DFT results

1. CsMgAlH6 (space group Imma): HSE06 theoretical electronic band gap 4.6 eV
2. Al: r2SCAN net magnetic moment μ 0.0 μB/atom
3. cubic Li$_2$Ni$_6$O$_7$ (space group Fm$\bar{3}$m): r2SCAN net magnetic moment μ 0.0 μB/atom
4. tetragonal Li$_3$Ga$_3$N$_4$ (space group I$\bar{4}$2m): HSE06 theoretical electronic band gap 3.2 eV